Simulation summary

formula & system & functional & remark & C_Q(¹⁷O) [MHz] \\
\hline
low-density non-crystalline InGaZnO4 (mass density 4.75 g/cm³) & O atom (bonded to 1 In, 1 Ga and 1 Zn; 3.80 Å from the defect) at interstitial H (charge -1; as a hydroxyl; nearest metals Ga at 2.4 Å, In at 2.5 Å, In at 2.6 Å, In at 2.8 Å and Ga at 3.0 Å) & HSE06 on r2SCAN geometries & such values missed their lab check; a learned potential made the glass; it may ionize in a larger cell; metals trap two of the electrons, and in HSE06 such forms are almost never as stable as charge +1 & 4.72 \\